Calculated properties

Q: What does DFT-PBEsol give for a (110)-oriented slab of Cs₂NaTiCl₆ (around 11 Å in thickness)?
A: The DOS near E_F (about ±0.2 eV) is 0.621 states/eV per atom, the spin polarization near E_F is 100 % and the largest local magnetic moment (spin contribution) is 1.008 μ_B.

Task: estimate the DFT-r2SCAN result for SrAu₈Ag₃ [No. 8].
Answer: cell length a 9.535 Å, cell length b 5.498 Å, lattice constant c 9.651 Å and lattice parameter β (conventional cell) 109.3 degrees